zinc-blende AlP (F-43m), B on P's site
functional: DD-RSH-CAM
E_ZPL (hole capture, initial charge -2): 1.47 eV
relaxation energy E_rel (hole capture, initial charge -2): 0.36 eV
mean phonon energy E_ph for capture of a hole by the -2 charge state: 45 meV
lower bound on the Huang–Rhys factor S for hole capture in charge state -2: 8.0
classical NMP hole-capture barrier (initial charge state -2): 0.85 eV
emission maximum assuming radiative hole capture by a center of charge -2: 1.11 eV

amorphous oxide of In and Ga in the atomic ratio 1:1, O atom (bonded to 4 In; 2.69 Å from the defect) at an O vacancy holding two H (charge 0; as two H on metals; the missing O was bonded to 2 In and 1 Ga; nearest metals Ga at 1.9 Å, In at 2.1 Å, In at 2.2 Å, Ga at 3.6 Å and In at 3.7 Å)
functional: HSE06 on r2SCAN geometries
remark: such values missed their lab check; a learned potential made the glass
¹⁷O QCC (C_Q): 3.20 MHz

amorphous SiO₂ surface carrying 4.1 × 10¹⁴ OH/cm², band of the antisymmetric C-H stretch of CH3 bonded to C (2 modes per cell) at the reacting site after the step O-H* + Si(nPr)(OMe)3 → O-Si(nPr)(OMe)2* + MeOH, cell area 1.5 nm²
functional: r2SCAN+rVV10
remark: such values missed their lab check in r2SCAN+rVV10; one small patch, and a learned potential made the glass; the product may have lower forms
harmonic vibrational frequency (intensity-weighted average): 3092 cm⁻¹
anharmonic frequency (Morse estimate): 2964 cm⁻¹
harmonic band position after H → D exchange: 2291 cm⁻¹

indium nitride (P6₃mc, hexagonal), phosphorus on a nitrogen site at an I2-type (0001) stacking fault, charge state 0
functional: PBEsol on r2SCAN geometries
remark: not checked against measurements
segregation energy at the site closest to the fault plane (negative = bound): -0.104 eV

gas-phase conversion of MoF₆ to Mo(HCOO)F₅ via protonolysis by HCOOH with release of HF
functional: transition-state theory with Eckart tunneling on CCSD(T)//ωB97X-D3(BJ) (ωB97X-V for some structures)
remark: the same calculation in ωB97M-V missed its lab check on rates; its basis overbinds saddles with such heavy atoms, so the barrier is probably too low
log10 k_HPL at 100 °C (k in cm³/molecule/s): -20.0
log10 k_HPL at 200 °C (k in cm³/molecule/s): -18.7
log10 k_HPL at 300 °C (k in cm³/molecule/s): -17.8
log10 k_HPL at 400 °C (k in cm³/molecule/s): -17.2

decomposition of surface-bound COH to surface-bound CO and hydrogen adatom on Mo(321)
functional: optB88-vdW//rev-vdW-DF2
remark: not checked against measurements
reaction energy E_rxn, non-interacting separate adsorbates: -1.23 eV

Al₂Ti₅C₃ MAX phase, geometry optimized at the r²SCAN level
functional: HSE06 + Boltzmann transport with a constant mean free path
remark: the same calculation in r2SCAN missed its lab check; so anisotropic that a polycrystal's value can lie far from the mean
n_H(295 K) from the magnitude of the mean Hall coefficient: 3.02 ×10²² cm⁻³
Hall mobility per nm of mean free path at 295 K: 1.08 cm2/V·s

In-Ga-Zn oxide (amorphous, 1:3:6 metal atomic ratio), Zn atom (bonded to 4 O; 3.98 Å from the defect) at an O vacancy (charge +2; the missing O was bonded to 1 Ga and 2 Zn; nearest metals Zn at 1.9 Å, Ga at 2.4 Å, Zn at 2.5 Å, Ga at 2.8 Å and Zn at 3.6 Å)
functional: DFT (r2SCAN)
remark: not checked against measurements; a learned potential made the glass; without the cell's charged background, about 0.2 eV higher per unit of positive charge; with the core hole its sign may differ
initial-state ΔBE(Zn 1s) vs. the Zn mean in the defect-free film: 0.25 eV
Zn 1s BE shift (initial state only, same atom, defective minus pristine): -0.13 eV

amorphous oxide of Ga and Zn in the atomic ratio 1:2, O atom (bonded to 4 Zn; 3.61 Å from the defect) at interstitial H (charge -1; as a hydroxyl; nearest metals Zn at 2.5 Å, Zn at 2.7 Å, Zn at 2.8 Å, Ga at 2.9 Å and Ga at 3.0 Å)
functional: DFT (r2SCAN)
remark: such values missed their lab check; a learned potential made the glass; it may ionize in a larger cell; metals trap two of the electrons, and in HSE06 such forms are almost never as stable as charge +1
¹⁷O QCC (C_Q): 1.66 MHz
η (EFG): 0.83

wurtzite-type GaN, (0001) film, equibiaxial strain -1% (tensile positive)
functional: HSE06 on r2SCAN+rVV10 geometries
remark: this method missed its lab check
calculated band gap E_g: 3.32 eV

amorphous HfO2 with 6.7 OH per nm², reaction C6H5S* + H2O → PhSH + OH* at a full inhibitor layer of benzenethiol (bound by PhSH + OH* → C6H5S* + H2O; 4.2 per nm²), 1.19 nm² cell, gas at 10 Pa
functional: transition-state theory on optB88-vdW//r2SCAN+rVV10
remark: r2SCAN+rVV10 missed its lab check on layers' densities and losses; a higher saddle may lie on the way; an unconfirmed saddle; one patch of a glass that a learned potential made; the top comes before the co-reactant splits; with estimated vibrations
activation energy for reaction out of the adsorbed state from the Arrhenius equation at 250 °C: 1.34 eV
log10 of the rate constant from the adsorbed state in s⁻¹ at 250 °C: 2.3
decadic logarithm of the reverse reaction rate constant, k in s⁻¹, at 250 °C: 3.1
base-10 logarithm of the reactive sticking coefficient, 250 °C: -5.1

gaseous HfCpMe, name: (cyclopentadienyl)(methyl)hafnium
functional: ωB97M-V without VV10//ωB97X-D3(BJ)
remark: spin-contaminated
net dipole moment: 1.82 D

reaction W(CH₃)₂* + O* → W(CH₂)(CH₃)* + OH* on the W(110) surface
functional: r2SCAN+rVV10//rev-vdW-DF2
remark: this method puts whole depositions too far uphill
reaction energy E_rxn, non-interacting separate adsorbates: 1.09 eV

wz-GaN with a cation-site La concentration of 16.7%, (0001)-oriented film at -2% biaxial strain, single Ga₄₀La₈N₄₈ special quasirandom structure
functional: DFT (r2SCAN)
remark: not checked against measurements
stiffened longitudinal acoustic velocity along c: 6.97 km s⁻¹

O-deficient orthorhombic Pca2_1 ZrO₂ with uncompensated vacancies on 1.56% of the O sites, single-domain (111)-oriented film, 0% biaxial strain, Zr₃₂O₆₃ supercell, axis 1 along the long axis, axis 3 along the polarization referenced to fluorite
functional: r2SCAN+rVV10
remark: not checked against measurements
piezoelectric tensor element e33: -1.84 C/m²
piezoelectric tensor element e31: -1.57 C/m²
piezoelectric tensor element e32: -1.88 C/m²
piezoelectric tensor element e15: -0.23 C/m²
piezoelectric tensor element e24: 0.72 C/m²

hydrogenated amorphous silicon nitride (SiN:H) with 20% H (modelled as Si44N62H26), reaction Si-N + NH3 → Si-NH2 + H-N of one molecule with one Si-N bond, at one 1.71 Å bond picked as typical, with the attacked Si bonded to 4 N, and the leaving N to 3 Si at angles of 111° and 131° to the bond
functional: PBE0-D3(BJ) on r2SCAN+rVV10 geometries
remark: barely checked against measurements; the glass is a bond-switching model; probably about 0.2 eV too low, to judge by coupled cluster on molecules; the attacked bond doesn't fully break
transition state energy E_TS (referenced to the free gas and pristine glass): 3.18 eV
ΔE‡ relative to the molecule's lowest minimum beside the bond: 2.29 eV

nickel monoaluminide (Pm3̄m, cubic), manganese-for-aluminum substitution, rich limits from the elemental reference phases or the onset of spontaneous vacancy formation, neglecting secondary compound phases
functional: PBEsol on r2SCAN geometries
remark: not checked against measurements
Mn impurity formation energy in the Ni-rich limit, referenced to bulk Mn: -0.03 eV
Mn impurity formation energy in the Al-rich limit, referenced to bulk Mn: 1.09 eV

ZnO (P63mc) with Al on 6.25% of the Zn sites (2.6×10²¹ cm⁻³), periodic array of neutral dopants, at the undoped r2SCAN lattice, no spin-orbit coupling
functional: HSE06 on r2SCAN geometries
remark: this method missed its lab check
ε_F − ε_v: 4.021 eV
shift of the absorption edge to higher energy: 1.746 eV
electron optical effective mass: 0.538 m0
unscreened plasma frequency: 2.60 eV

the gas-phase dissociative ionization e⁻ + Ga(acac) → Ga + acac⁺ (rearranged) + 2 e⁻, acac: acetylacetonato
functional: r2SCAN-D4//ωB97X-D3(BJ)
remark: not checked against measurements
thermochemical threshold at 0 K: 12.75 eV

hydroxylated m-ZrO₂(1̄11) with 4.5 bridging OH/nm², tricarbonyl(trimethylenemethane)ruthenium adsorbed on a full inhibitor layer of acetylacetone (enol) (bound by Hacac + OH* → C5H7O2* + H2O; 3.0 per nm²), 1.33 nm² supercell
functional: r2SCAN+rVV10
remark: not checked against measurements
adsorption energy for molecular (undissociated) adsorption, negative if favorable: -0.47 eV

amorphous oxide of In and Zn in the atomic ratio 1:2, Zn atom (neighbours O at 1.96, 1.99, 2.03, 2.11 and 2.20 Å; H at 2.16 Å; nearest metal In at 2.94 Å; 2.16 Å from the defect) at interstitial H (charge 0; as H on metal; nearest metals Zn at 2.2 Å, In at 2.5 Å, In at 2.6 Å, In at 2.9 Å and Zn at 3.0 Å)
functional: DFT (r2SCAN)
remark: a learned potential made the glass; the structure isn't a minimum in HSE06; the isotropic part lacks core polarization; this form is never the stable one in HSE06
isotropic part of the ⁶⁷Zn hyperfine interaction: -26.1 MHz
⁶⁷Zn hyperfine tensor eigenvalue closest to zero: -21.8 MHz
⁶⁷Zn hyperfine tensor eigenvalue of second-largest magnitude: -26.9 MHz
principal value of A(⁶⁷Zn) with the largest magnitude: -29.6 MHz

reaction of adsorbed acac with adsorbed O to give adsorbed CH₃C(O)CHC(CH₂)O and OH on Ru(101̄5), acac: acetylacetonate
functional: RPBE//rev-vdW-DF2
activation energy relative to the separately adsorbed reactants: 1.50 eV

elementary step *Al(acac) → *Al + *acac over Rh(211), acac: acetylacetonate
functional: RPBE//rev-vdW-DF2
barrier height from the adsorbed reactant to the transition state: 1.82 eV

O–H bond scission in adsorbed OH on Ir(111) with an O precoverage of 5.8 × 10^14 cm⁻², surface cell area 1.03 nm²
functional: RPBE//rev-vdW-DF2
remark: the barrier may be too high, as the path starts above the reactants' lowest state
barrier height from the adsorbed reactant to the transition state: 1.51 eV
reverse reaction barrier with respect to separately adsorbed products: 1.15 eV
difference in gas-referenced transition-state energy between the covered and clean surfaces (covered − clean): 0.48 eV

an O vacancy in amorphous In-Ga-Zn oxide (In:Ga:Zn = 5:1:6), 162-atom sample no. 3
functional: HSE06 (relaxed in HSE06)
remark: a learned potential made the glass; not checked against measurements; the highest saddle's energy is only estimated; corrected for the glass's own relaxation
macroscopic migration barrier, highest saddle on the easiest long-range path minus deepest-site energy, q = +2: 1.41 eV

free pair of neutral iodine and lutetium atoms, lowest state identified, atoms colliding head-on, vs. initial relative kinetic energy
functional: scalar-relativistic Hartree-Fock
remark: not checked against measurements
distance of closest approach r_0 at E = 1000 eV: 0.741 angstrom
distance of closest approach r_0 at E = 3000 eV: 0.546 angstrom

the aqueous cleavage of the Si-H bond of Si(SiH3)2(OH)-H (a cluster model of silicon) by water, 3 further explicit waters, in pure water, associative path
functional: DLPNO-CCSD(T)/CBS//B3LYP-D4 plus ωB97M-V/SMD solvation
remark: this method missed its lab check
free energy of activation ΔG_act (25 °C, max. rise from reactants or any prior minimum): 111.6 kJ mol⁻¹
decadic logarithm of the Eyring–Polanyi rate per bond in s⁻¹ at 25 °C in neat water: -6.8

gas-phase dissociative ionization e⁻ + GeMe3(StBu) → GeMe3⁺ + StBu + 2 e⁻
functional: r2SCAN-D4//ωB97X-D3(BJ)
remark: not checked against measurements
thermochemical threshold at 0 K: 9.61 eV

amorphous In-Ga oxide (In:Ga = 3:1), In atom (neighbours O at 2.05, 2.06, 2.28, 2.34 and 2.55 Å; H at 1.88 Å; nearest metal In at 3.19 Å; 1.8 Å from the defect) at an O vacancy holding two H (charge +2; as one H on metal and a hydroxyl; the missing O was bonded to 3 In; nearest metals In at 1.8 Å, In at 2.2 Å, In at 2.3 Å, In at 3.7 Å and In at 3.7 Å)
functional: DFT (r2SCAN)
remark: not checked against measurements; a learned potential made the glass; without the cell's charged background, about 0.2 eV higher per unit of positive charge; with the core hole its sign may differ
initial-state ΔBE(In 1s) vs. the In mean in the defect-free film: 0.72 eV
In 1s BE shift (initial state only, same atom, defective minus pristine): 1.04 eV

clean CoSi₂(111) surface with Si–Co–Si trilayer termination, C atom (in CH3Al; bonded to 3 H and Al) of reacted AlHMe2 (split into CH3Al (on Co and Si), H (on Co and Si) and CH3 (on Si)), adsorbate coverage of 0.91 per nm²
functional: RPBE ΔSCF on r2SCAN+rVV10 geometries
remark: its lab check passed, but had no case like this; other products may be lower
C 1s core-level binding energy (CLBE, Fermi-level reference, aligned to one measured peak): 283.18 eV

clean NiSi(010) slab (Miller indices referred to the Pnma cell with b shortest), Si atom (bonded to O and 3 C) of intact adsorbed SiMe3(OMe), adsorbate coverage of 0.89 per nm²
functional: RPBE ΔSCF on r2SCAN+rVV10 geometries
remark: not checked against measurements; the thin slab distorts; the surface is metastable, as it has a lower form; the hole is probably overscreened in this small cell
core-level Si 2p3/2 binding-energy shift (relative to Si bonded to O and 3 C in gaseous SiMe3(OMe), after adding the adsorbate-free surface's work function): 0.40 eV

alpha-alumina (R3̄c, rhombohedral), hydrogen interstitial defect neighboring a hydrogen interstitial defect, charge +2, C1 symmetry, atom: one of the defect's two H, with 1 O as neighbours
functional: DFT (r2SCAN)
on-site force constant along the stiffest axis (all other atoms fixed): 36.1 eV/Å²
on-site IFC (intermediate axis, other atoms fixed): 5.74 eV/Å²
on-site IFC (softest axis, other atoms fixed): 3.58 eV/Å²
E_ZP(H) − E_ZP(D) in the harmonic approximation: 95 meV